Calculated properties

formula	case	method	remark	result
amorphous Ga2O3 (a-Ga2O3)	O atom (bonded to 3 Ga; 3.03 Å from the defect) at an O vacancy holding one H (charge +1; as H on metal; the missing O was bonded to 3 Ga; nearest metals Ga at 1.7 Å, Ga at 2.5 Å, Ga at 2.6 Å, Ga at 3.6 Å and Ga at 3.6 Å)	HSE06 on r2SCAN geometries	such values missed their lab check; a learned potential made the glass; includes a lasting rearrangement of the glass	quadrupole coupling C_Q of ¹⁷O 5.66 MHz
the gas-phase reaction SnEt4 + NH3 → SnEt3(NH2) + C2H6	-	CCSD(T)//PBE0-D3(BJ)	not checked against measurements	reaction enthalpy at 298 K -22.6 kJ/mol
HCHO(ads) → HCO(ads) + H(ads) on the Co(0001) surface	-	rev-vdW-DF2	-	C-H distance in the transition state (breaking bond) 1.54 Å; magnitude of the transition state's imaginary frequency (rigid slab) 786 cm-1; net Bader charge on the adsorbate in the transition state -0.67 e; zero-point correction to the forward barrier -0.11 eV
pseudomorphic Hf overlayer on W(100)	-	rev-vdW-DF2	the same calculation in r2SCAN+rVV10 missed its lab check on wetting	energy per atom to add monolayer 1 from the unstrained bulk metal (negative if it wets) -1.52 eV; energy per atom to add monolayer 2 from the unstrained bulk metal 0.12 eV; energy per atom to add monolayer 3 from the unstrained bulk metal 0.10 eV; change in surface energy from the first monolayer, against the bulk metal -2.42 J/m²; binding energy per atom of the first monolayer against free atoms (positive if bound) 8.00 eV; energy per atom to bury the first monolayer under the substrate's top layer 1.87 eV
gas-phase reaction AlH(CH3)I → AlI + CH4	-	r2SCAN-D4//PBE0-D3(BJ)	not checked against measurements	reaction enthalpy at 298 K 74.0 kJ/mol
gaseous FeCpMe(CO)	name: carbonyl(cyclopentadienyl)(methyl)iron	B2GP-PLYP-D3(BJ)//ωB97X-D3(BJ)	not checked against measurements; spin-contaminated	vertical ionization energy 7.73 eV; vertical electron affinity 0.18 eV; adiabatic electron affinity 0.59 eV; anion vertical detachment energy 0.55 eV
CuAu-ordered Ga0.5Al0.5As	Cl substitutional on As, ordered alloy	r2SCAN with HSE06 band edges	a charge may not be stable	transition level above valence band (0/-1) 1.83 eV; transition level below conduction band (0/-1) 0.01 eV
gas-phase dissociation Te(OH)(OiPr) → Te(OiPr) + OH	-	PBE0-D3(BJ)//ωB97X-D3(BJ)	not checked against measurements	bond dissociation energy at 0 K 2.76 eV
an isolated pair of neutral Ru and Cd atoms	lowest electronic state found, relative to the separate atoms	scalar-relativistic r2SCAN	not checked against measurements	interaction energy (0.35 Å apart) 8357.1 eV; interaction energy (0.4 Å apart) 5727.0 eV; interaction energy (0.45 Å apart) 4094.8 eV; interaction energy (0.5 Å apart) 3029.6 eV; interaction energy (0.6 Å apart) 1733.1 eV; interaction energy (0.7 Å apart) 999.9 eV
single Co atom on freestanding 1H-MoSe2 monolayer with an Se divacancy formed by removing the top and bottom Se atoms of one column	-	r2SCAN+rVV10	not checked against measurements; assumes that the spin changes freely; leaving the opening costs more	barrier to pass through the sheet from where it lands 1.26 eV
shorted capacitor of monoclinic (P21/c) Hf0.5Zr0.5O2 (001) between Ti-ended TiN(111) electrodes	8 cation planes thick, ordered alloy, clamped to the polar phase's lattice, twofold axis a along the polar phase's long axis, rock-salt TiN strained to fit the film, abrupt single-domain model	PBEsol on r2SCAN+rVV10 geometries	not checked against measurements	out-of-plane electric field in the film (magnitude) 0.1 MV/cm
dissociation of adsorbed SiCl3N(CH3)2 into adsorbed SiCl2N(CH3)2 and adsorbed Cl on the Si-terminated (021) surface of C49-TiSi2 (indexed with a < c < b)	-	RPBE//rev-vdW-DF2	the reactant is unbound in this method, so this means little	activation barrier from the adsorbed reactant 1.10 eV
aqueous equilibrium [MoO2(OH)2(H2O)] + Cl⁻ + H⁺ ⇌ [MoO2Cl(OH)(H2O)2]	-	ωB97M-V/SMD//B3LYP-D4 with 12 explicit outer waters	not checked against measurements, and ωB97M-V/SMD's mean absolute error on binding constants is 1.8 log units	log10 of the equilibrium constant at 25 °C 2.3; standard Gibbs energy of reaction at 25 °C -13.3 kJ/mol
In-doped wurtzite AlN with In on 8.33% of cation sites	(0001) thin film under 0% biaxial strain, one quasirandom Al44In4N48 supercell, monodomain state	PBEsol	the same calculation in r2SCAN+rVV10 missed its lab check	piezoelectric constant d33,f of a clamped film (along its normal) 4.32 pm/V
excess Cu atom in non-crystalline SiO2	Fermi energy at midgap	r2SCAN	not checked against measurements; a learned potential made the glass	most stable charge state 1 e
freestanding Hf0.5Zr0.5O2 membrane with (100) faces and 6 cation layers, derived from the polar oIII polymorph (Pca2_1)	c as the polar axis, Hf and Zr alternating plane by plane, 1 O removed from each face of the 26 Å² slab cell with 2 F added for each one	HSE06 on r2SCAN+rVV10 geometries	not checked against measurements; the k-mesh can miss a band edge	ionisation energy (polarization's positive face) 8.89 eV; ionisation energy (polarization's negative face) 9.09 eV; electron affinity (polarization's positive face) 3.22 eV; electron affinity (polarization's negative face) 3.42 eV; computed band gap (counting any surface states) 5.7 eV